crystal & symmetry & method & IP [eV] \\
\hline
AsSbSe3 (001) surface & Pnma, #62 & r2SCAN+rVV10 & 5.32 \\
Na2O3Si (100) surface & Cmc21, #36 & r²SCAN & 4.75 \\
I2ORb4 (001) surface & I4/mmm, #139 & r²SCAN & 2.79 \\
hexagonal antiperovskite Ba3NSb (10-10) surface & P63/mmc, #194 & r²SCAN & 3.19 \\